Computed values

At the TASK level, O vacancy with added H near the amorphous SiO2/amorphous InGaZnO4 interface (1.5 Å into the amorphous SiO2 from interface 2) (remark: one site in one model; shallow levels aren't counted; the passivant doesn't stay bonded at the defect; includes a wider rearrangement of the stack) shows an equilibrium trap charge state with E_F at E_v of a-InGaZnO4 of 3 e and a stable charge state at the CBM of amorphous InGaZnO4 of 1 e.
At the HSE06 level, N_O-H complex near the a-Al2O3/a-InGaZnO4 interface (2.7 Å into the amorphous Al2O3 from interface 1) (remark: one site in one model; shallow levels aren't counted; the passivant doesn't stay bonded at the defect; includes a wider rearrangement of the stack; a more oxidized form may be more stable; its depth differs with its charge) shows an equilibrium trap charge state with E_F at E_v of a-InGaZnO4 of 6 e and a stable charge state at the CBM of amorphous InGaZnO4 of 0.00 e.